First-principles data

Q: What does optB88-vdW give for 4H-Ag ((0001) biaxial strain, ε = +2%) (remark: doubtful)?
A: The elastic strain energy is 7.896 meV per atom.

Q: What does HSE06 hybrid DFT give for tetragonal Ti2NbSi2 (P4/mbm, tetragonal) (uniaxial strain ε = -1.5% along [110])?
A: The wavenumber of the lowest-lying optical phonon at the Brillouin zone centre (negative if imaginary) is 122.4 cm⁻¹.

Q: What does HSE06 hybrid DFT give for rhombohedral CuGeAsS (R3m, rhombohedral)?
A: The mean atomic volume is 20.3 A^3/atom.

Task: estimate the OFR2 result for hexagonal Zr6MnIn2 (P-62m, hexagonal).
Answer: DOS within ~0.2 eV of EF 1.051 states/eV per atom

Task: estimate the r2SCAN meta-GGA result for trigonal MgPd3Ag2 (P-3m1, trigonal).
Answer: mean atomic volume 15.9 A^3/atom

Task: estimate the DFT (PBEsol) result for monoclinic MgHg5SSe5 (Cm, monoclinic).
Answer: formation energy per atom -0.32 eV per atom

Q: What does DFT (PBEsol) give for orthorhombic HfZr3O8 (C222, orthorhombic)?
A: The computed direct gap Eg,dir is 4.043 eV.

Q: What does SevenNet-l3i5+D3(BJ) (machine-learned potential) give for rhombohedral YFClI (R3m, rhombohedral)?
A: The bulk modulus B0 is 24 GPa.